Simulation summary

We ran r²SCAN with HSE06's shift on amorphous Sb37Ge31Se32 (remark: a learned potential made the glass; this method failed a lab check: Tauc gap, between like materials) and found that its computed Tauc optical gap is 0.384 eV.